Computed values

crystal	case	method	result
activated complex in the gas-phase reaction between HF and Si(OCH3)(OSiH3)3 yielding CH3OH and SiF(OSiH3)3	singlet path; second reactant: a molecular model of a methoxy group; surface modeled: silica	ωB97X-D3(BJ)	H-F distance (breaking bond) 1.35 Å; H-F Mayer bond order (breaking bond) 0.26; Si-O distance (breaking bond) 1.78 Å; Si-O Mayer bond order (breaking bond) 0.81; H-O distance (forming bond) 1.06 Å; H-O Mayer bond order (forming bond) 0.67
transition structure of the gas-phase WF6 + Si(OH)2(OSiH3)2 → W(OSi(OH)(OSiH3)2)F5 + HF reaction	singlet path; second reactant: a molecular model of a geminal silanol; surface modeled: silica	ωB97X-D3(BJ)	H-F distance (forming bond) 1.08 Å; H-F Mayer bond order (forming bond) 0.59
gas-phase reaction MoOF4 + Si(NH2)(OSiH3)3 → MoO(NHSi(OSiH3)3)F3 + HF	second reactant: a molecular model of an amino group on oxide; surface modeled: silicon oxynitride	ωB97X-D3(BJ)	H-F distance (new bond in the second product) 0.93 Å; H-F Mayer bond order (new bond in the second product) 0.97
the reactant complex of the gas-phase protolysis MoOF4 + HN(CH3)2 → MoO(N(CH3)2)F3 + HF	singlet	ωB97X-D3(BJ)	H-F distance (bond that the reaction forms) 2.53 Å; H-F Mayer bond order (bond that the reaction forms) 0.00
transition state for the gas-phase protolysis reaction TiF4 + N2H4 → Ti(NH2NH)F3 + HF	singlet reaction channel	ωB97X-D3(BJ)	H-F distance (forming bond) 1.04 Å; H-F Mayer bond order (forming bond) 0.68
activated complex in the gas-phase protolytic reaction IrF6 + (CH3)3CNH2 → Ir((CH3)3CNH)F5 + HF	quartet path	ωB97X-D3(BJ)	H-F distance (forming bond) 0.97 Å; H-F Mayer bond order (forming bond) 0.85
product complex of the gas-phase protolysis IrF6 + (CH3)3CNH2 → Ir((CH3)3CNH)F5 + HF	total spin 3/2	ωB97X-D3(BJ)	H-F distance (bond that the reaction forms) 0.95 Å; H-F Mayer bond order (bond that the reaction forms) 0.89
the transition state of the gas-phase reaction HF + Si(OH)3(Si(OH)3) → SiH(OH)3 + SiF(OH)3	singlet path; second reactant: a molecular model of an oxygen vacancy, which is an Si-Si bond; surface modeled: silica	ωB97X-D3(BJ)	H-F distance (breaking bond) 1.22 Å; H-F Mayer bond order (breaking bond) 0.35; Si-Si distance (breaking bond) 2.53 Å; Si-Si Mayer bond order (breaking bond) 0.52; H-Si distance (forming bond) 1.81 Å; H-Si Mayer bond order (forming bond) 0.36
the reactant complex of the gas-phase protolysis TaF5 + N2H4 → Ta(NH2NH)F4 + HF	singlet	ωB97X-D3(BJ)	H-F distance (bond that the reaction forms) 2.38 Å; H-F Mayer bond order (bond that the reaction forms) 0.00
gas-phase reaction MoOF4 + HOSiH2OSiH2OH → MoO(OSiH2OSiH2OH)F3 + HF	second reactant: a molecular model of a pair of neighbouring silanols; surface modeled: silica	ωB97X-D3(BJ)	H-F distance (new bond in the second product) 0.93 Å; H-F Mayer bond order (new bond in the second product) 0.97
the product complex of the gas-phase reaction WF6 + HOSiH2OSiH2OH → W(OSiH2OSiH2OH)F5 + HF	singlet; second reactant: a molecular model of a pair of neighbouring silanols; surface modeled: silica	ωB97X-D3(BJ)	H-F distance (bond that the reaction forms) 0.95 Å; H-F Mayer bond order (bond that the reaction forms) 0.89
transition state for the gas-phase protolysis reaction MoF6 + HI → MoF5I + HF	singlet reaction channel	ωB97X-D3(BJ)	H-F distance (forming bond) 1.32 Å; H-F Mayer bond order (forming bond) 0.25
gas-phase complex formed between HF and cyclic NHSiH2NHSiH2 before they react to yield NH2SiH2NHSiH2F	singlet; second reactant: a molecular model of a silazane ring of two Si; surface modeled: silicon nitride	ωB97X-D3(BJ)	H-F distance (bond that the reaction breaks) 0.96 Å; H-F Mayer bond order (bond that the reaction breaks) 0.89; Si-N distance (bond that the reaction breaks) 1.76 Å; Si-N Mayer bond order (bond that the reaction breaks) 0.99; H-N distance (bond that the reaction forms) 1.71 Å; H-N Mayer bond order (bond that the reaction forms) 0.12
the gas-phase reaction CH3CH2OH + SiF(OSiH3)3 → HF + Si(OSiH3)3(OCH2CH3)	second reactant: a molecular model of a fluoride; surface modeled: silica	ωB97X-D3(BJ)	H-F distance (new bond in the first product) 0.93 Å; H-F Mayer bond order (new bond in the first product) 0.97; Si-O distance (new bond in the second product) 1.63 Å; Si-O Mayer bond order (new bond in the second product) 1.22; Hirshfeld charge on the Si at the reaction site in the second product 0.60 e
transition state of the gas-phase reaction HF + SiH3OSiOSiH3 → SiHF(OSiH3)2	singlet path; second reactant: a molecular model of a twofold Si, which is a silylene; surface modeled: silica	ωB97X-D3(BJ)	H-F distance (breaking bond) 1.18 Å; H-F Mayer bond order (breaking bond) 0.43; H-Si distance (forming bond) 1.65 Å; H-Si Mayer bond order (forming bond) 0.56; Si-F distance (forming bond) 2.00 Å; Si-F Mayer bond order (forming bond) 0.44
TS(TaF5 + SiH4 → Ta(SiH3)F4 + HF, gas-phase silylation)	singlet reaction channel	ωB97X-D3(BJ)	H-F distance (forming bond) 0.98 Å; H-F Mayer bond order (forming bond) 0.79
the transition state of the gas-phase reaction HF + SiCl(OSiH3)3 → HCl + SiF(OSiH3)3	singlet path; second reactant: a molecular model of a chloride; surface modeled: silica	ωB97X-D3(BJ)	H-F distance (breaking bond) 1.03 Å; H-F Mayer bond order (breaking bond) 0.66; Si-Cl distance (breaking bond) 2.44 Å; Si-Cl Mayer bond order (breaking bond) 0.62; H-Cl distance (forming bond) 1.71 Å; H-Cl Mayer bond order (forming bond) 0.31
transition state for the gas-phase protolysis reaction HfF4 + HI → HfF3I + HF	singlet reaction channel	ωB97X-D3(BJ)	H-F distance (forming bond) 1.28 Å; H-F Mayer bond order (forming bond) 0.30
gas-phase proton-transfer reaction HfF4 + CH3OH → Hf(CH3O)F3 + HF	-	ωB97X-D3(BJ)	H-F distance (new bond in the second product) 0.93 Å; H-F Mayer bond order (new bond in the second product) 0.97
TS(HfF4 + SiH4 → Hf(SiH3)F3 + HF, gas-phase silylation)	singlet reaction channel	ωB97X-D3(BJ)	H-F distance (forming bond) 1.06 Å; H-F Mayer bond order (forming bond) 0.59
exit-channel complex of the protolysis NbF5(g) + HCl(g) → NbClF4(g) + HF(g)	singlet state	ωB97X-D3(BJ)	H-F distance (bond that the reaction forms) 0.94 Å; H-F Mayer bond order (bond that the reaction forms) 0.90
activated complex in the gas-phase protolytic reaction TaF5 + HN(CH3)2 → Ta(N(CH3)2)F4 + HF	singlet reaction channel	ωB97X-D3(BJ)	H-F distance (forming bond) 0.94 Å; H-F Mayer bond order (forming bond) 0.92
the gas-phase protolysis IrF6 + HN(CH3)2 → Ir(N(CH3)2)F5 + HF	-	ωB97X-D3(BJ)	H-F distance (new bond in the second product) 0.93 Å; H-F Mayer bond order (new bond in the second product) 0.97
the transition state of the gas-phase reaction HF + cyclo[CH2SiH2CH2SiH2] → CH3SiH2CH2SiH2F	singlet path; second reactant: a molecular model of a carbosilane ring of two Si; surface modeled: a low-k organosilicate	ωB97X-D3(BJ)	H-F distance (breaking bond) 1.22 Å; H-F Mayer bond order (breaking bond) 0.38; Si-C distance (breaking bond) 2.13 Å; Si-C Mayer bond order (breaking bond) 0.63; H-C distance (forming bond) 1.33 Å; H-C Mayer bond order (forming bond) 0.45
reactant complex (RC) of the silylation RuF5(g) + SiH4(g) → Ru(SiH3)F4(g) + HF(g)	total spin 3/2	ωB97X-D3(BJ)	H-F distance (bond that the reaction forms) 2.39 Å; H-F Mayer bond order (bond that the reaction forms) 0.00
the product complex of the gas-phase protolysis ZrF4 + HCl → ZrClF3 + HF	singlet	ωB97X-D3(BJ)	H-F distance (bond that the reaction forms) 0.95 Å; H-F Mayer bond order (bond that the reaction forms) 0.89
the transition state of the gas-phase protolysis NbF5 + H2O2 → Nb(OOH)F4 + HF	singlet path	ωB97X-D3(BJ)	H-F distance (forming bond) 1.09 Å; H-F Mayer bond order (forming bond) 0.58
activated complex in the gas-phase reaction between WF6 and SiH3OH yielding W(OSiH3)F5 and HF	singlet path; second reactant: a molecular model of a lone silanol, in its smallest model; surface modeled: silica	ωB97X-D3(BJ)	H-F distance (forming bond) 1.08 Å; H-F Mayer bond order (forming bond) 0.59
the transition state of the gas-phase protolysis NbF5 + CH3CH(CH3)OH → Nb(CH3CH(CH3)O)F4 + HF	singlet path	ωB97X-D3(BJ)	H-F distance (forming bond) 1.08 Å; H-F Mayer bond order (forming bond) 0.59
activated complex in the gas-phase protolytic reaction TaF5 + (CH3)3CNH2 → Ta((CH3)3CNH)F4 + HF	singlet reaction channel	ωB97X-D3(BJ)	H-F distance (forming bond) 0.94 Å; H-F Mayer bond order (forming bond) 0.92
activated complex in the gas-phase protolytic reaction WF6 + CH3CH(CH3)OH → W(CH3CH(CH3)O)F5 + HF	singlet reaction channel	ωB97X-D3(BJ)	H-F distance (forming bond) 1.08 Å; H-F Mayer bond order (forming bond) 0.59
post-reaction complex of the silylation NbF5 + SiHCl3 → Nb(SiCl3)F4 + HF in the gas phase	singlet state	ωB97X-D3(BJ)	H-F distance (bond that the reaction forms) 0.96 Å; H-F Mayer bond order (bond that the reaction forms) 0.83